Calculated properties

crystal; space group; case; theory; result
In2GaAlSb4; R3m; +2% biaxial strain in the (0001) plane; PBEsol; "cell parameter a 4.570 Å; c-axis lattice parameter 43.32 Å; mass per unit volume 5.171 g/cm³; avg. NN distance rNN 2.720 Å; shortest In–X distance (X in the first shell) 2.809 Å; first-shell In bond distance (max.) 2.829 Å"
RuAl; Pm-3m; cell parameters taken from CoAl; PBEsol; bulk modulus B 419 GPa